Computed values

* Zn3CoTe4O12 [P-1]: HSE avg. distance from Zn to its 6 NNs 2.183 Å
* MgZn2NiO4 [Cmmm]: HSE avg. distance from Zn to its 6 NNs 2.117 Å
* ZnCd5SnO8 [Immm]: HSE avg. distance from Zn to its 6 NNs 2.254 Å
* Zn3HgV4O14 [C2]: r²SCAN avg. distance from Zn to its 6 NNs 2.141 Å, avg. distance from Hg to its 6 NNs 2.412 Å
* MgZnAgF5 [Cmc21]: HSE avg. distance from Zn to its 6 NNs 2.059 Å
* MgZn3Ge2Si2O12 [P1]: r²SCAN avg. distance from Zn to its 6 NNs 2.209 Å